At the DFT (r2SCAN) level, B3 Hf2 Tl1 (P-3m1) shows a calculated band gap of 0.0 eV.

At the DFT (r2SCAN) level, La15AuO24 (P-1) shows a calculated band gap of 2.4 eV.